* ordered Hg0.6Zn0.4Te (space group Imm2), (100) face, 8.9 Å film: Stillinger-Weber (force field) specific surface energy 0.52 J/m2
* Al4N2PAs (space group P3m1): GGA-PBEsol D(E) averaged from about 0.2 eV below to about 0.2 eV above EF 0.057 states/eV per atom
* cesium hexachlororuthenate(IV) (space group Fm-3m), (110) face, 3.6 Å film: PBEsol+SOC (remark: doubtful: it includes the strain energy of another functional's geometry) specific surface energy 0.13 J/m2
* ordered Cd0.2Zn0.8S0.6Se0.4 (space group I-4m2): PET-OMat-S (machine-learned potential) (remark: without LO-TO splitting) highest Γ-point phonon frequency 303 cm-1
* lutetium scandate (space group P63/mmc): mBJ calculated widest DOS gap near the Fermi level EF 4.310 eV, calculated HOMO-LUMO gap 4.310 eV
* In2GaTe3 (space group I4/mmm), (100) face, 8.6 Å film: SCAN+rVV10 D(E) averaged from about 0.2 eV below to about 0.2 eV above EF 0.316 states/eV per atom
* Ta2Ru3IrAl2 (space group P4mm), neutral Ta vacancy (8-fold site), 32-atom cell: PBEsol+DMFT largest long-lived d-shell local moment in the paramagnetic state 0.055 μ_B, largest instantaneous d-shell magnetic moment 1.463 μ_B
* Pb4S2SeTe (space group R-3m), Ga substituting for Pb (next to 3 S and 3 Se), 1 in 16: r²SCAN unit cell dimension a 4.346 Å, lattice parameter c 42.57 Å, avg. dopant–NN distance (6 neighbors) 2.918 Å, atomic volume change ΔΩ/Ω0 -0.795 %
* Nb2V3Fe (space group P63/mmc), neutral Fe-on-Nb antisite defect (Fe_Nb), 36-atom cell: GGA-PBEsol average outward displacement of the defect's nearest neighbors -0.027 Å, largest displacement of a host atom 0.044 Å
* Ca2Ni3AlSi4 (space group P-4m2): r²SCAN+SOC D(E) averaged from about 0.4 eV below to about 0.4 eV above EF 0.386 states/eV per atom
* CuSn4 (space group P4/nbm), (100) face, 12.6 Å film: DFT-LDA (remark: doubtful: this method may have relaxed the cell to another structure than the given one) work function Φ 4.41 eV
* K2CuNbSe4 (space group Fddd): PET-OMAD-S+D3(BJ) (machine-learned potential) enthalpy of formation -0.85 eV atom⁻¹
* TlCuF3 (space group I4/mcm): DFT-LDA (remark: doubtful: it includes the strain energy of another functional's geometry) enthalpy of formation -1.74 eV atom⁻¹
* HfTiSnS6 (space group R3), two-dimensional (2D) nanosheet, 2 layers: DFT-LDA average electron effective mass 0.52 mₑ
* Y2Co2In (space group C2/c): r²SCAN enthalpy of formation -0.26 eV atom⁻¹
* SrPbBaBN3 (space group I4/mmm): MN15 optical absorption threshold at 10 per micron 3.494 eV, reflectance at 589 nm 19.27 %, real part of the complex refractive index at 589 nm 2.564, optical extinction coefficient at a wavelength of 589 nm 0.000, real part of the complex refractive index at 193 nm 1.441, optical extinction coefficient at a wavelength of 193 nm 2.082
* InAl2NAs2 (space group P3m1): PET-OMat-S (machine-learned potential) elastic tensor component C44 31.60 GPa, VRH Poisson's ratio 0.280, Vickers hardness HV from an empirical formula 5.871 GPa, longitudinal sound velocity vl (polycrystalline) 5.350 km s⁻¹, polycrystalline transverse sound velocity 2.960 km s⁻¹, Debye temperature from elastic wave velocities 357.3 K
* CuCdAlS3 (space group Cm): PET-OMAD-S (machine-learned potential) lowest zone-center optical phonon frequency (negative if imaginary) 57.86 cm-1
* YRhAl5 (space group P4/mmm), Cd on the Al site (Cd_Al) (12-fold site), 5% Cd: HISS D(E) averaged from about 0.4 eV below to about 0.4 eV above EF 0.205 states/eV per atom
* titanium(III) sulfide (space group P-31c), neutral interstitial S (S_i), 40-atom cell: HSEsol D(E) averaged from about 0.4 eV below to about 0.4 eV above EF 0.361 states/eV per atom
* YZrB4 (space group P6/mmm), (11-20) face, 6.4 Å film: HSE calculated Eg 0.00 eV
* ZrNbW2N4 (space group P-6m2), (11-20) face, 7.3 Å film: r²SCAN+SOC D(E) averaged from about 0.2 eV below to about 0.2 eV above EF 0.489 states/eV per atom
* ordered Cs0.25Li0.75Ta0.5Nb0.5S3 (space group C2/m): MACE-MPA-0 (machine-learned potential) (remark: doubtful: the cell and its end members may not have kept one structure) formation energy referenced to the Im-3 phases of CsLi3Ta4S12 and CsLi3Nb4S12 1.804 meV atom⁻¹
* GeSi3C (space group R-3m): GGA-PBEsol D(E) averaged from about 0.4 eV below to about 0.4 eV above EF 0.092 states/eV per atom
* Ru3Al5 (space group P4/mmm): PBEsol+DMFT largest long-lived d-shell local moment in the paramagnetic state 0.030 μ_B, largest instantaneous d-shell magnetic moment 1.367 μ_B, quasiparticle mass enhancement 1.062
* MnRh2Sb (space group I4/mmm), (100) face, 8.2 Å film: r²SCAN specific surface energy 1.42 J/m2
* HfNb2Sb (space group Cmcm), (001) face, 3.6 Å film: r²SCAN+SOC work function Φ 3.62 eV
* InAlS3, Se on the S site (Se_S) (site 1 of 3) in a sheet, 1 in 24: HSE valence band maximum below the vacuum level 7.44 eV
* KHgSe (space group C2/m): HSE06@PBE calculated direct gap Eg,dir 1.380 eV
* RbDyO2 (space group R-3m), Hf on the Dy site (Hf_Dy), 1 in 7: GGA-PBEsol D(E) averaged from about 0.4 eV below to about 0.4 eV above EF 0.944 states/eV per atom, spin polarization near EF -99.93 %, total magnetic moment per cell 29 μ_B, maximum spin magnetic moment on a single atom 4.711 μ_B
* Nb4VGa3 (space group I4/mcm), (101) face, 4.4 Å film: HSE D(E) averaged from about 0.2 eV below to about 0.2 eV above EF 0.497 states/eV per atom
* NaLiZnTe2 (space group P3m1), Rb on the Na site (Rb_Na), 1 in 9: r²SCAN unit cell dimension a 4.476 Å, lattice parameter c 7.753 Å, avg. dopant–NN distance (9 neighbors) 3.571 Å, atomic volume change ΔΩ/Ω0 2.494 %